| compound | symmetry | system | method | remark | result |
|---|---|---|---|---|---|
| Ru2PdSi2 | P4/mbm | - | DFT-r2SCAN | - | density of states N(E) averaged over approximately EF ± 0.2 eV 0.554 states/eV per atom |
| tetragonal Co3 Fe1 | P4/mmm | - | MGGAC | - | density of states N(E) averaged over approximately EF ± 0.2 eV 0.596 states/eV per atom; degree of spin polarisation around EF -55.04 %; largest local magnetic moment (spin contribution) 2.987 μ_B |
| rhombohedral In4Se3 (tetraindium triselenide) | R-3m | on the lattice of Bi4Se3 | rSCAN | - | density of states N(E) averaged over approximately EF ± 0.2 eV 0.324 states/eV per atom |
| Rh3Ag2 | R-3m | - | DFT-r2SCAN | - | density of states N(E) averaged over approximately EF ± 0.2 eV 1.120 states/eV per atom |
| 3R-tantalum carbosulfide | - | +3% biaxial strain in the (0001) plane | DFT (LDA) | - | density of states N(E) averaged over approximately EF ± 0.2 eV 0.300 states/eV per atom |
| tetragonal Ga1 Ni6 Ta1 | P4/mmm | - | LAK | - | density of states N(E) averaged over approximately EF ± 0.2 eV 0.272 states/eV per atom |
| hexagonal Ni1 Ru7 | P-6m2 | -1.5% biaxial strain in the (10-10) plane | SCAN | - | density of states N(E) averaged over approximately EF ± 0.2 eV 1.036 states/eV per atom |
| cubic Al1 Cu1 Ru1 Zr1 | F-43m | - | DFT (LDA) | - | density of states N(E) averaged over approximately EF ± 0.2 eV 0.594 states/eV per atom; average Fermi velocity 4.361 10⁵ m/s |
| tetragonal Cd4 Sb2 Te1 | I4/mmm | - | BEEF-vdW | - | density of states N(E) averaged over approximately EF ± 0.2 eV 0.740 states/eV per atom |
| hexagonal Ba1 Co2 Si1 | P63/mmc | -3.6% biaxial strain in the (0001) plane, other dimensions held | HSE12 | - | density of states N(E) averaged over approximately EF ± 0.2 eV 0.294 states/eV per atom; degree of spin polarisation around EF -25.71 %; largest local magnetic moment (spin contribution) 1.911 μ_B |
| monoclinic Pd1 Pt1 Zr2 | P21/m | - | v2-sregTM | doubtful | density of states N(E) averaged over approximately EF ± 0.2 eV 0.527 states/eV per atom |
| FeRh4In5 | P4/mmm | on the lattice of FeCo4In5 | DFT-r2SCAN | - | density of states N(E) averaged over approximately EF ± 0.2 eV 0.360 states/eV per atom; largest local magnetic moment (spin contribution) 2.399 μ_B |
| Nb2SiC | P63/mmc | +1% biaxial strain in the (0001) plane | OFR2 | - | density of states N(E) averaged over approximately EF ± 0.2 eV 0.336 states/eV per atom; energy relative to the unstrained structure 1.997 meV atom⁻¹; average of the two in-plane principal stresses (tension taken as positive) 2.473 GPa |
| InAl2NSb2 | Cm | - | DFT (LDA) | - | density of states N(E) averaged over approximately EF ± 0.2 eV 0.215 states/eV per atom |
| cubic Co1 Sn1 | Pm-3m | on the lattice of CoAl | MS2 | - | density of states N(E) averaged over approximately EF ± 0.2 eV 0.809 states/eV per atom; average Fermi velocity 2.558 10⁵ m/s |
| rhombohedral Ge1 Lu2 Se1 | R-3m | - | DFT-r2SCAN | - | density of states N(E) averaged over approximately EF ± 0.2 eV 0.135 states/eV per atom; Voigt–Reuss–Hill shear modulus 50.93 GPa; modulus of elasticity (Hill average) 123.8 GPa; elastic stiffness constant C11 134.8 GPa; elastic stiffness constant C12 39.11 GPa; elastic stiffness constant C13 42.99 GPa |
| tetragonal Ru1 Ta7 | I4/mmm | - | DFT (LDA) | - | density of states N(E) averaged over approximately EF ± 0.2 eV 0.851 states/eV per atom |
| TaRh | Pm-3m | - | DFT-PBEsol | - | density of states N(E) averaged over approximately EF ± 0.2 eV 1.417 states/eV per atom; average Fermi velocity 4.365 10⁵ m/s |
| Pb4SiGe3 | R3m | - | MS1 | - | density of states N(E) averaged over approximately EF ± 0.2 eV 0.399 states/eV per atom |
| Rh2Cu7 | Fmmm | on the lattice of Rh2Pt7 | HISS | - | density of states N(E) averaged over approximately EF ± 0.2 eV 0.416 states/eV per atom |
| cubic Fe3 Zn1 | Fm-3m | - | PBEsol+SOC | - | density of states N(E) averaged over approximately EF ± 0.2 eV 1.014 states/eV per atom; largest local magnetic moment (spin contribution) 2.306 μ_B; maximum absolute local orbital moment 0.073 μ_B |
| B20 PtAl | P213 | +1% uniaxial strain along [110] | DFT-HSE06 | - | density of states N(E) averaged over approximately EF ± 0.2 eV 0.155 states/eV per atom; energy relative to the unstrained structure 0.964 meV atom⁻¹; σ (uniaxial, tension positive) 2.186 GPa |
| orthorhombic Au5 Nb1 | Cmmm | -1% biaxial strain in the (001) plane | DFT-PBEsol | - | density of states N(E) averaged over approximately EF ± 0.2 eV 0.901 states/eV per atom; energy relative to the unstrained structure 1.114 meV atom⁻¹; average of the two in-plane principal stresses (tension taken as positive) -0.851 GPa |
| trigonal Ge2 La1 Pd2 Zr1 | P-3m1 | - | vdW-DF2 | - | density of states N(E) averaged over approximately EF ± 0.2 eV 0.610 states/eV per atom |